Calculated properties

Tl5S2I (P4/mbm, #127) / r²SCAN+rVV10 / CBM effective mass 0.23 m_0
chalcopyrite silver gallium diselenide / r²SCAN+rVV10 / CBM effective mass 0.11 m_0
Tl2CdBr8 (P-3, #147) / r2SCAN meta-GGA / CBM effective mass 0.32 m_0
RbLiSnO2 (C2/m) / r2SCAN meta-GGA / CBM effective mass 0.95 m_0
Sr2Cu2CoO2Se2 (I4/mmm) / r2SCAN meta-GGA / CBM effective mass 0.98 m_0
Hg5Re2O10 (P21/c) / r²SCAN+rVV10 / CBM effective mass 0.40 m_0
RbHgAuSe2 (Cmme, #67) / r²SCAN+rVV10 / CBM effective mass 0.38 m_0
RhAsTe (P213) / r²SCAN+rVV10 / CBM effective mass 1.42 m_0